{"compound": "Np(IO₃)₄", "space_group": "P4₂/n", "method": "r²SCAN+rVV10", "electron effective mass along [001] [mₑ]": 13}
{"compound": "Tl₂BiP₂S₇", "space_group": "C2/c", "method": "r²SCAN+rVV10", "electron effective mass along the b axis [mₑ]": 0.86, "m_n* at 5° to the bc-plane normal [mₑ]": 1.6, "electron m* at 5° relative to the c axis [mₑ]": 3.0}